crystal & symmetry & case & method & remark & result \\
\hline
NaMn₃O₆(010) surface & C2/m, No. 12 & film 4.2 angstroms in thickness & SOGGA & doubtful: it includes the strain energy of another functional's geometry & γ_surf 1.41 J/m² \\
rhodium sesquioxide(II) & - & (010) surface, film 7.7 angstroms in thickness & vdW-DF2 & doubtful: it includes the strain energy of another functional's geometry & γ_surf 1.63 J/m² \\
Rh4Zn3Sb & I4/mmm & (100) surface, 10.8 Å film & HSE06 hybrid DFT & - & workfunction 4.67 eV \\
Hf₃Ti₂Sb₃ & P6₃/mcm, No. 193 & Nb_Ti defect, 25% Nb doping & rMS-RPBEl & - & density of states N(E) averaged over approximately EF ± 0.4 eV 0.807 states/eV per atom \\
WMoSi₄C₆ & P3m1, No. 156 & - & TM & - & density of states N(E) averaged over approximately EF ± 0.4 eV 0.313 states/eV per atom \\
K₂TlGaF₆ & R3̄, No. 148 & O_F defect, substituted fraction x = 1/18 & GGA-PBEsol & - & M_tot per cell 1 Bohr magnetons; maximum site-projected spin moment 0.380 Bohr magnetons \\
Ti2MoAl8Ni & P3m1 & - & TM & - & density of states N(E) averaged over approximately EF ± 0.4 eV 0.590 states/eV per atom \\
La₃Ir(100) surface & Pnma, No. 62 & film 3.7 angstroms in thickness & r2SCAN+D3(BJ) & - & γ_surf 1.16 J/m² \\